| crystal | space group | case | theory | result |
|---|---|---|---|---|
| wolfram (W) | Im-3m, cubic | Ga substituting for W at a ⟨100⟩ edge dislocation, slip vector ⟨100⟩ on (011), line sense along ⟨011⟩, one defect per 8.9 Å of dislocation length | GGA-PBEsol | Ga nearest-neighbour distance in bulk 2.76 angstrom; Löwdin partial charge of Ga in bulk material -0.80 e |
| Ta | Im-3m | Ga on Ta's site at the 1/2⟨111⟩ edge dislocation, Burgers vector 1/2⟨111⟩, line along ⟨112⟩, glide plane (110), one defect per 8.0 Å of line | GGA-PBEsol | distance between Ga and its closest neighboring atom at the core 2.58 angstrom; Löwdin atomic charge of Ga at the dislocation core -0.76 e; distance from the dislocation core center to the most stable site 0.8 angstrom; Voronoi excess volume of its most favourable core site before segregation -2.7 % |